{"compound": "TiSiO4", "space_group": "Cmmm, orthorhombic", "system": "+1% equibiaxial strain in (001)", "method": "DFT (PBE)", "maximum distance from O to its first-shell neighbors [Å]": 2.047, "strain along the (001) plane normal [%]": -0.541}
{"compound": "YInAlN3", "space_group": "P3m1, trigonal", "method": "DFT (PBEsol)", "hole eff. mass (directional harmonic avg.) [mₑ]": 0.712}
{"compound": "Co3Pd", "space_group": "Imm2, orthorhombic", "system": "collinear AFM, moments changing sign from one (100) plane to the next", "method": "DFT (PBEsol)", "atomic volume [Å^3/atom]": 11.6}
{"compound": "ordered Si0.5Ge0.5", "space_group": "Cm, monoclinic", "method": "PET-OMat-S (machine-learned potential)", "atomic volume [Å^3/atom]": 22.0}
{"compound": "Ca2SbTaO6", "space_group": "I4/m, tetragonal", "method": "DFT (PBE)", "atomic volume [Å^3/atom]": 14.0}
{"compound": "beta-Ti", "method": "DFT (PBEsol)", "density [g cm⁻³]": 4.833, "mean nearest-neighbor separation [Å]": 2.775, "lattice parameter a [Å]": 3.204, "mean distance between the titanium site and the 8 closest atoms [Å]": 2.775, "experiment": "density = 4.35 g/cm³ (β, bcc, high-temperature phase), a = 3.307 Å (β (bcc), above 900 °C)"}
{"compound": "In4Al2P5Sb", "space_group": "Pm, monoclinic", "system": "uniaxial strain ε = -1.5% along [001]", "method": "DFT (PBEsol)", "calculated minimum direct band gap [eV]": 0.346}
{"compound": "ordered Ge0.1Si0.9", "space_group": "R3m, rhombohedral", "method": "GFN1-xTB (tight binding)", "atomic volume [Å^3/atom]": 22.2}